DFT results

Compound & Case & Method & Interatomic distance between the reacting carbon and hydrogen atoms at the transition state [Å] & Interatomic distance between the reacting hydrogen and ruthenium atoms at the transition state [Å] & Interatomic distance between the reacting carbon and ruthenium atoms at the transition state [Å] \\
\hline
bare Ru(0001) slab & reaction HfCp(NMe2)3 → C11H22HfN3* + H* (by C-H scission; HfCp(NMe2)3 = (cyclopentadienyl)tris(dimethylamido)hafnium) at a full inhibitor layer of aniline (bound by aniline → C6H6N* + ½ H2; 1.9 per nm²), less one molecule per cell,, 1.57 nm² cell & r²SCAN+rVV10 & 1.45 & 1.65 & 2.31 \\